First-principles data

r2SCAN+rVV10 run on GaLaI₄ (C2/m) finished: electron effective mass = 1.90 m_e